| Compound | Symmetry | Case | Method | Remark | Result |
|---|---|---|---|---|---|
| ordered Ga0.4Al0.6As | Cm | (010) facet, t_film = 8.0 Å | HSE | - | mean nearest-neighbour distance 2.436 Å; z_max − z_min of the slab's atomic positions 6.521 Å; minimum interatomic distance 2.422 Å |
| ScMnAlS4 (scandium manganese aluminum sulfide) | Imma | neutral scandium monovacancy, supercell of 28 atoms | LDA | doubtful | net μ_spin per cell 0.008 μ_B; maximum spin magnetic moment on a single atom 3.878 μ_B |